First-principles data

r²SCAN+D3(BJ) gives SrZrSi2O7 in Cmcm a wavenumber of the lowest-lying optical phonon at the Brillouin zone centre (negative if imaginary) of 73.50 1/cm, an average high-frequency dielectric constant of 3.042 and a mean long-wavelength refractive index of 1.744.

DFT-LDA predicts that Zr3IrCoNiAl3 in P-6 has a theoretical band gap Eg of 0.00 eV.

DFT (PBEsol) predicts that trigonal LaZrBiO₆ in P312, #149 has a wavenumber of the lowest-lying optical phonon at the Brillouin zone centre (negative if imaginary) of 74.42 1/cm, an average high-frequency dielectric constant of 4.972, a mean long-wavelength refractive index of 2.230 and a birefringence (ne − no) of -0.283.

SevenNet-0 (machine-learned potential) predicts that trigonal KTlS in P3m1, #156 has an atomic volume of 37.9 Å³/atom.

PET-OMat-S (machine-learned potential) gives cubic Mg₆Zn₂N in Fm3̄m, #225 a Voigt–Reuss–Hill shear modulus of 36.40 GPa, a Young's modulus (Voigt–Reuss–Hill average) of 88.77 GPa, a single-crystal elastic constant C11 of 87.85 GPa, a single-crystal elastic constant C12 of 35.13 GPa, a single-crystal elastic constant C44 of 45.19 GPa and a VRH Poisson's ratio of 0.219.

HSE06 hybrid DFT predicts that Pb4SnTe5 in Immm has a theoretical direct band gap of 0.893 eV. Experiment gives Pb0.8Sn0.2Te (alloy, Fm-3m) a band gap of 0.21 eV (300 K, p-type, electrolyte contact, near-surface region, capacitance-voltage extrapolation).

PET-MAD-S 1.6 (machine-learned potential) predicts that CdGa4P4S in R3m has a formation energy of -0.56 eV/atom.

TM predicts that rhombohedral Ti₃C₂ in R3̄m, #166 has a formation energy of -0.82 eV/atom.